First-principles data

Σ17 (530)[001] symmetric tilt boundary in bcc molybdenum containing zinc impurities, solute coverage of 1.15 nm⁻² / DFT (PBEsol) (remark: the same calculation in r2SCAN missed its lab check) / segregation energy at the most favorable segregation site, referenced to the lowest-energy bulk Mo site (negative means segregation is favorable) -0.43 eV